Calculated properties

Calculations on 2-atom Ir cluster on the TiN(111) surface terminated with a monolayer of F substituting for the next N layer (lowest-energy configuration found, surface reaction allowed) with r2SCAN+rVV10 (remark: this method missed its lab check; it reacts with the surface, and a lower structure may well be missing; an idealized termination) yield a binding energy per atom against isolated adatoms (positive if bound) of 0.12 eV, an energy per atom relative to the bulk metal of 2.64 eV and a binding energy per atom against free atoms (positive if bound) of 4.93 eV. With r2SCAN+rVV10, we obtain for a 4-atom In nanocluster on the Si(100)-(2×1) surface whose dimer atoms are each terminated by one H (most stable structure located, not reacted with the substrate) (remark: this method missed its lab check; rests on an intact structure that is metastable against reacting with the surface; the flat form isn't level) a binding energy per atom against isolated adatoms (positive if bound) of 0.50 eV, an energy to detach one atom as an isolated adatom of 0.74 eV, a binding energy per atom against free atoms (positive if bound) of 1.60 eV and an energy to split into adsorbed clusters of 2 and 2 atoms of 0.90 eV. Calculations on a 4-atom Mo cluster on α-cristobalite SiO2(101) with 4.9 F per nm² (lowest form found, unreacted with the surface) with r2SCAN+rVV10 (remark: this method missed its lab check; rests on an intact structure that is metastable against reacting with the surface) yield a binding energy per atom against isolated adatoms (positive if bound) of 2.20 eV, an energy to detach one atom as an isolated adatom of 3.82 eV, an energy per atom relative to the bulk metal of 3.58 eV, a binding energy per atom against free atoms (positive if bound) of 2.41 eV and an energy to split into adsorbed clusters of 2 and 2 atoms of 3.71 eV. Calculations on a 5-atom Ru cluster on monolayer MoS2 (lowest form found, unreacted with the surface) with r2SCAN+rVV10 (remark: this method missed its lab check) yield a binding energy per atom against isolated adatoms (positive if bound) of 1.18 eV, an energy to detach one atom as an isolated adatom of 1.50 eV, an energy per atom relative to the bulk metal of 2.65 eV and a binding energy per atom against free atoms (positive if bound) of 4.02 eV.